Computed values

compound & symmetry & case & theory & remark & calculated bandgap energy [eV] & observed \\
\hline
lanthanum yttriate & P3m1, no. 156 & pressurized to 7.5 GPa & PBE0@PBE & - & 6.64 & - \\
zinc-blende CdSe & F-43m & - & GGA-PBEsol & - & 0.45 & band gap = 1.7 eV (sphalerite, 300 K, direct) \\
ordered Cd0.6Hg0.2Zn0.2Se & P1, no. 1 & ordering with Cm symmetry, 33% of pairs unlike & LDA & doubtful: the gap is so narrow that the bands may be crossed or inverted & 0.12 & - \\
rhombohedral elemental bismuth & - & -0.5% biaxial strain parallel to (0001) & GGA-PBEsol & - & 0.00 & unstrained Bi (R-3m): smallest direct gap = 0.01 eV (0 K, L-point gap of a semimetal, indirect band overlap) \\